Computed values

[PBEsol] Sr3AsClBr2 (P4/mmm), neutral Cl interstitial, 28-atom cell, from the pure elements: ΔEf = -1.29 eV